Calculated properties

EuZn2P2 (P-3m1)
functional: PBE
formation enthalpy: -0.75 eV per atom

eulytite-type Bi4Ge3O12
functional: revPBE+D3
formation enthalpy: -1.44 eV per atom

Sr5Nb4O15 (P-3c1)
functional: revPBE+D3
formation enthalpy: -2.91 eV per atom

triclinic RuP4
functional: optB88-vdW
formation enthalpy: -0.45 eV per atom